At the PBEsol ΔSCF on r²SCAN+rVV10 geometries level, a surface Ti atom (bonded to 7 Si, and to N and Ta of the adsorbate; 0.1 Å above the adsorbate-free surface's top heavy atom) beside reacted Ta(NtBu)(NEt2)3 (split into C12H29N3Ta (on Si and Ti) and C4H10N (on Si and Ti)) on clean C54 TiSi2(001) surface (at a coverage of 0.64/nm²) (remark: its lab check passed, but had no case like this; the thin slab distorts; the surface is metastable, as it has a lower form; its calibration, in a metal, may not carry over; other products may be lower) shows a binding energy of the Ti 2p3/2 photoemission line (zero at the Fermi level, calibrated using one measured line) of 453.88 eV. At the HSE06 hybrid DFT level, Ni in an interstitial position in tetragonal hafnium dioxide (chemical potentials referenced to the elemental phases) (remark: a lower state may be missing; a hybrid suits this metal reservoir poorly; not checked against measurements) shows a charge-state -2 formation energy (EF at the VB maximum) of 14.72 eV.